PBEsol on HSE06 geometries predicts that a defect pair of a substitutional Ca impurity at the Hf site and a substitutional Ta impurity at the Hf site in monoclinic hafnium dioxide [P2_1/c] (charge 0, spin 1/2, about C1 symmetry, nucleus: Hf with 7 O at 2.02 to 2.36 Å, 2.04 Å from the atom with the most spin) (remark: this charge is never the stable one; the isotropic part lacks core polarization) has a Hf-177 isotropic HFCC of -17.9 MHz and a dipolar ¹⁷⁷Hf hyperfine coupling constant T (A∥ = a_iso + 2T) of -0.92 MHz.